First-principles data

| Formula | Case | Theory | Remark | Result |
|---|---|---|---|---|
| Mo(110) surface with a 1/2 ML (2×1) oxygen overlayer in threefold sites | surface Mo atom (bonded to H, O and 10 Mo; 1.1 Å below the adsorbate-free surface's top heavy atom; one of 2 alike) beside intact adsorbed trisilylamine, surface concentration Γ = 0.89 nm⁻² | r2SCAN+rVV10 | at best metastable, as a reacted form is lower | bond distance R(Mo–H) 2.06 Å; bond distance R(Mo–O) 2.08 Å; min. Mo-Mo bond distance 2.60 Å; longest Mo–Mo bond length 3.22 Å |
| α-cristobalite SiO2(101) with 4.9 single silanols per nm² | Mo atom (in Cl3HMo; bonded to H and 3 Cl, and to O of the surface) of the adsorbed product of the step O-MoCl4* + AlHMe2 → O-MoHCl3* + AlMe2Cl (earlier: MoCl5 binds at O-H and loses Cl as HCl), coverage 0.61 per nm² | r2SCAN+rVV10 | the product may have lower forms | bond distance R(Mo–H) 1.67 Å; length of the shortest molybdenum–chlorine bond 2.26 Å; maximum bond distance r$_{max}$(Mo–Cl) 2.34 Å; Mo(adsorbate)-O(surface) bond distance 1.79 Å; height above the topmost non-hydrogen atom of the adsorbate-free surface 1.4 Å |